WVN [P3m1] by WC => average DOS within approximately ±0.2 eV of the Fermi level 0.730 states/eV per atom, average Fermi velocity 4.927 10⁵ m/s
Cd₃ZnSe₂Te₂ [Amm2, No. 38] by MN15-L => hole eff. mass (directional harmonic avg.) 0.226 m_e